| formula | space group | case | functional | result | lab value |
|---|---|---|---|---|---|
| MgIBr | P3m1, #156 | - | r2SCAN+rVV10 | net spin moment 0.0 Bohr magnetons per atom | - |
| IrRuTi2 | Fm-3m, #225 | - | isotropic Eliashberg theory in PBEsol | isotropic Migdal–Eliashberg critical temperature 14.3 K | - |
| CsCl-type ammonium chloride | P-43m, #215 | - | r2SCAN+D4 | heat of formation -0.7 eV atom⁻¹ | NH4Cl (sal ammoniac, Pm-3m): formation enthalpy = -75.15 kcal/mol, or -0.5431 eV/atom |
| Ga4MgN4 | R3m, #160 | - | a calculation of effective masses (r2SCAN on HSE06's structure, without spin-orbit coupling) | average hole effective mass (r2SCAN) 3.13 mₑ; electron density-of-states effective mass 0.18 mₑ; effective electron mass mn* in the direction of lowest mass 0.15 mₑ; electron effective mass in the heaviest direction 0.21 mₑ; vertical energy gap from the conduction band edge to the next band up 1.59 eV; density of states effective mass of holes mdh 6.47 mₑ | - |
| TaScS4 | P2/c, #13 | - | r2SCAN+rVV10 | low-frequency dielectric constant 38 | - |
| hafnium trisulfide (HfS3) | P21/m, #11 | - | r2SCAN | heat of formation -1.4 eV atom⁻¹ | - |
| tantalum trisulfide (TaS3) | P21/m, #11 | - | r2SCAN+rVV10 | D_calc 6.14 g/cm^3; energy above the convex hull of competing phases 8 meV/atom; crystal binding energy relative to isolated atoms 5.35 eV atom⁻¹ | TaS3 (phase not stated): density = 5.959 g/cm³ (x-ray) |
| Ta2Hg3O2F8 | P-1, #2 | - | r2SCAN+rVV10 with independent particles and HSE06's gap, at long wavelengths | Δn(ω→0) in the IPA 0.853; independent-particle refractive index in the long-wavelength limit 2.14 | - |
| BAsO3 | Cc, #9 | - | a fit to the RPA's screening (on r2SCAN's bands) | inverse screening length 1.33 Å⁻¹ | - |
| UB6 | Pm-3m, #221 | compare: mixture | PBE against the same mixture | E(compound) − E(competing-phase mixture) in DFT-PBE 112 meV/atom | - |
| CaMnPH | P4/nmm | - | r2SCAN | effective hole mass mh* along the direction of largest mass 1.12 mₑ; energy separation to the next band at the valence band maximum 0.06 eV; minimum energy separation to the next conduction band for states near the CBM 0.00 eV; smallest energy separation to the next band among states near the valence band maximum 0.00 eV | - |
| AlLiP2Se6 | P312, #149 | - | rev-vdW-DF2 | heat of formation -0.5 eV atom⁻¹ | - |